* amorphous InGaZnO₄ quenched at 3 K/ps, In atom (neighbours O at 2.10, 2.15, 2.15, 2.15, 2.21 and 2.52 Å; nearest metal Zn at 2.92 Å; 3.08 Å from the defect) at interstitial H (charge 0; as H on metal; nearest metals Zn at 1.8 Å, Zn at 2.1 Å, In at 2.6 Å, Zn at 2.8 Å and In at 3.1 Å): LAK on r2SCAN geometries (remark: a learned potential made the glass; the structure isn't a minimum in HSE06; the isotropic part lacks core polarization; this form is never the stable one in HSE06) a_iso(¹¹⁵In) -22.8 MHz, smallest-magnitude principal value of the ¹¹⁵In hyperfine tensor -22.1 MHz, ¹¹⁵In hyperfine interaction along the principal axis of second-strongest coupling -22.5 MHz, strongest principal hyperfine coupling to the indium-115 nucleus -23.7 MHz